Cd5OS4 [I-4m2, #119] / SevenNet-0 (machine-learned potential) / Voigt–Reuss–Hill shear modulus: 15.12 GPa / VRH Young's modulus: 41.73 GPa / elastic tensor component C11: 87.15 GPa / elastic tensor component C12: 40.46 GPa / elastic tensor component C13: 51.41 GPa / elastic tensor component C33: 64.12 GPa
ScPt3Al2 [P63/mmc], (10-10) surface, 3.7 Å film / hybrid DFT (HSE06) / calculated VBM–CBM gap: 0.00 eV
CaNb2Ir2 [I4/mmm, #139] / vdW-DF2 / average DOS within approximately ±0.4 eV of the Fermi level: 0.605 states/eV per atom
PbSnS2(010) [C2/m, #12], t_film = 6.2 Å / DFT (r2SCAN) / average nearest-neighbor distance: 2.584 Å / height difference between the highest and lowest nuclei in the film: 4.909 Å / min. internuclear distance: 2.478 Å